Relaxed structures from a DFT study of a free-standing (101) film of 8 cation layers cut from polar orthorhombic (Pca21) ZrO2; polar axis c, with 3 × (O replaced by 2 F) on each face per 37 Å² cell

They can include metastable forms, forms that only their symmetry keeps from distorting, and reference structures, such as a clean host or a free molecule. Many lattices were held, and may come from another functional. Learned potentials proposed many of the starting structures, and made any amorphous part.

A film (12 F, 26 O and 16 Zr atoms), relaxed in r2SCAN+rVV10:
54
Lattice="5.0622 0 0 0 7.3253 0 0 0 31" pbc="T T F"
F 1.01 4.24 7.015
F 1.343 7.281 7.068
F 4.297 0.991 8.756
F 2.587 5.722 8.838
Zr 1.17 0.25 8.916
Zr 1.076 4.106 8.901
O 1.874 2.172 9.03
O 4.316 3.663 9.472
O 0.234 5.966 9.719
Zr 3.384 2.175 10.459
O 2.526 0.091 10.698
O 2.148 3.985 10.818
Zr 3.636 5.584 10.845
F 0.249 1.322 10.947
F 4.588 3.939 11.94
O 2.763 2.024 12.419
O 4.764 6.49 12.41
Zr 1.402 0.267 12.636
O 2.416 5.61 12.722
Zr 1.482 3.681 12.873
O 0.441 1.964 13.431
O 2.53 0.249 14.349
Zr 3.83 5.722 14.349
O 0.428 4.539 14.444
O 2.82 3.637 14.53
Zr 3.898 1.807 14.692
O 4.996 7.29 15.053
O 2.836 5.735 16.136
O 5.006 2.47 16.266
Zr 1.494 3.811 16.285
O 2.572 1.716 16.459
Zr 1.452 7.275 16.457
O 0.481 5.419 17.05
O 2.838 3.802 17.782
O 0.331 0.509 18.099
Zr 3.814 1.954 18.222
O 2.85 7.213 18.323
Zr 3.95 5.385 18.353
O 0.034 3.499 18.831
O 2.431 2.074 19.805
Zr 1.499 7.263 19.877
O 2.482 5.24 19.959
O 5.027 5.847 20.156
F 4.99 1.401 20.418
Zr 1.145 3.698 20.505
O 2.587 0.046 21.558
O 4.336 3.626 21.555
Zr 3.684 5.611 21.949
Zr 3.649 1.745 22.132
F 1.682 2.455 22.197
F 1.679 4.914 22.232
F 4.872 0.008 22.456
F 3.832 5.285 23.797
F 3.766 1.962 23.985

A film (12 F, 26 O and 16 Zr atoms), relaxed in r2SCAN+rVV10:
54
Lattice="5.0622 0 0 0 7.3253 0 0 0 30.6" pbc="T T F"
F 1.028 4.234 6.99
F 1.347 7.278 7.04
F 4.297 0.974 8.735
F 2.589 5.715 8.811
Zr 1.174 0.236 8.891
Zr 1.077 4.092 8.874
O 1.875 2.159 9.007
O 4.315 3.645 9.432
O 0.236 5.95 9.689
Zr 3.388 2.164 10.434
O 2.525 0.083 10.676
O 2.153 3.978 10.79
Zr 3.635 5.578 10.813
F 0.25 1.309 10.922
F 4.593 3.928 11.899
O 2.771 2.016 12.399
O 4.772 6.474 12.373
Zr 1.396 0.265 12.623
O 2.426 5.607 12.7
Zr 1.491 3.677 12.842
O 0.443 1.969 13.396
O 2.54 0.243 14.334
Zr 3.854 5.719 14.309
O 0.433 4.529 14.401
O 2.822 3.639 14.512
Zr 3.901 1.812 14.665
O 5.023 7.295 14.973
O 2.873 5.736 16.128
O 5.02 2.475 16.224
Zr 1.495 3.803 16.269
O 2.598 1.719 16.449
Zr 1.477 7.286 16.396
O 0.464 5.436 16.944
O 2.788 3.812 17.823
O 0.267 0.487 17.969
Zr 3.879 1.963 18.248
Zr 3.918 5.44 18.214
O 2.756 7.202 18.324
O 0.071 3.564 18.685
Zr 1.362 0.074 19.845
O 2.448 2.076 19.8
O 4.998 5.908 19.936
O 2.517 5.194 20.094
O 4.982 1.508 20.311
Zr 1.156 3.702 20.359
F 4.138 3.635 21.243
O 2.522 0.001 21.559
Zr 3.801 5.687 21.796
Zr 3.621 1.667 21.872
F 1.772 2.678 22.123
F 0.777 4.986 22.082
F 4.861 0.012 22.441
F 3.238 5.009 23.456
F 4.101 2.225 23.61

A film (12 F, 26 O and 16 Zr atoms), relaxed in r2SCAN+rVV10:
54
Lattice="5.0622 0 0 0 7.3253 0 0 0 30.6" pbc="T T F"
F 1.362 0.13 6.991
F 1.368 4.005 7.008
F 4.18 3.343 8.634
F 4.272 0.861 8.705
F 2.525 5.734 8.696
Zr 1.195 0.129 8.858
Zr 1.079 4.007 8.866
O 1.773 2.061 9.174
O 0.12 5.78 9.406
Zr 3.492 2.126 10.363
O 2.378 4.065 10.559
O 2.562 0.016 10.707
Zr 3.721 5.585 10.798
F 0.102 0.781 10.903
O 4.904 3.577 11.008
O 2.689 2.184 12.241
O 0.042 5.893 12.295
Zr 1.271 3.745 12.528
Zr 1.432 0.188 12.629
O 2.565 5.476 12.689
O 0.393 1.871 13.153
O 2.984 0.319 13.961
O 0.087 4.047 14.294
Zr 3.915 5.691 14.264
Zr 3.893 2.074 14.428
O 2.6 3.659 14.509
O 0.464 7.004 14.552
O 0.073 2.03 16.091
O 2.998 6.011 16.05
Zr 1.363 3.617 16.177
Zr 1.386 0 16.336
O 2.621 1.644 16.31
O 0.457 5.373 16.644
O 2.928 3.819 17.45
O 0.038 0.215 17.913
Zr 3.966 5.503 17.972
Zr 3.805 1.943 18.074
O 2.578 7.125 18.307
O 0.164 3.503 18.358
O 2.378 2.114 19.594
F 2.636 4.912 19.698
Zr 1.195 0.104 19.804
O 0.035 5.673 19.894
O 4.914 1.625 20.043
Zr 0.966 3.563 20.238
O 2.657 7.237 21.197
O 4.308 3.629 21.426
Zr 3.616 1.684 21.737
Zr 3.732 5.561 21.743
F 1.746 4.83 21.897
F 0 7.281 21.904
F 1.655 2.349 21.969
F 3.911 1.684 23.594
F 3.91 5.554 23.609
